Calculated properties

- RbAgTe (space group P-1), (100) surface: r2SCAN+rVV10 γ_surf 0.30 J m-2
- Na2Ca6Mn8Si15H3O42(BO3) (space group P1), (001) surface: r2SCAN+U (remark: may be polar) γ_surf 1.01 J m-2
- Ti4N5 (space group P-1), (1-10) surface: r²SCAN γ_surf 1.28 J m-2
- CoNi2W (space group I4/mmm, No. 139), (101) face: r²SCAN γ_surf 2.95 J m-2
- La7N14NaZr6 (space group R-3, No. 148), (10-11) face: r²SCAN γ_surf 0.99 J m-2
- Ti2Cu2GeSi (space group I4mm), (110) surface: r²SCAN γ_surf 1.72 J m-2
- ordered ZnTe0.5S0.5 (space group Cm, No. 8), (010) face: r²SCAN γ_surf 0.33 J m-2
- ordered LaGa0.125Al0.875O3 (space group Pm-3m, No. 221), (210) face: r²SCAN (remark: may be polar) γ_surf 2.05 J m-2
- ReIrGa5Si (space group C2/m), (20-1) surface: r²SCAN γ_surf 1.02 J m-2
- BaO7Si3 (space group Ama2, No. 40), (051) face: r²SCAN (remark: may be polar) γ_surf 1.49 J m-2
- F27H24Mg8N6RuTl3 (space group P1, No. 1), (110) face: r²SCAN (remark: perhaps lowered by a distortion) γ_surf 0.66 J m-2
- Bi4InNi2Pb2 (space group Pmn2_1, No. 31), (012) face, spin polarization neglected: r²SCAN γ_surf 0.20 J m-2
- Au2C2Ta3 (space group R-3m, No. 166), (0001) face: r²SCAN γ_surf 1.12 J m-2
- RhTe6Zr2 (space group C2/m, No. 12), (001) face: r²SCAN γ_surf 0.04 J m-2
- HgNbO3 (space group Pm-3m, No. 221), (210) face: r²SCAN (remark: perhaps lowered by a distortion) γ_surf 0.31 J m-2
- Ti2Al5Ge (space group P-4m2), (112) surface: r²SCAN γ_surf 1.50 J m-2
- GaPd2Y (space group P6_3/mmc, No. 194), (10-13) face: PBEsol γ_surf 1.35 J m-2
- Ge6O27Pr10 (space group P1, No. 1), (001) face: r²SCAN (remark: may be polar) γ_surf 1.45 J m-2
- BaNi4O8 (space group R-3m), (01-15) surface: r²SCAN (remark: may be polar) γ_surf 0.76 J m-2
- Hf3AsN3 (space group P-31m), (2-1-11) surface: r²SCAN γ_surf 0.96 J m-2
- NiAs2 (space group Pbca), (100) surface, no spin: r²SCAN γ_surf 1.06 J m-2
- BiCaO6SrY (space group P-1, No. 2), (11-2) face: r²SCAN γ_surf 1.23 J m-2
- AgCu2SbSe4 (space group I-42m, No. 121), (001) face: r²SCAN γ_surf 0.29 J m-2
- Al3Ru8Sn2V3 (space group Pm-3m, No. 221), (211) face: r2SCAN+rVV10 γ_surf 2.91 J m-2